Simulation summary

Calculations on Li3Ti4Cl11 in P3, no. 143 with rev-vdW-DF2 yield a net magnetic moment μ of 0.0 μB per atom.

Calculations on Hf2Pb2C in R-3m, no. 166 with vdW-DF-cx yield a net magnetic moment μ of 0.0 μB per atom.